Computed values

A Zn atom (bonded to 4 O at 1.88 to 2.12 Å) in amorphous 1:1:2 indium-gallium-zinc oxide (pristine structure from quench run 7) was studied in r2SCAN with semicore states (remark: such values missed their lab check; a learned potential made the glass), where its electric quadrupole interaction constant C_Q(⁶⁷Zn) equals 25.5 MHz.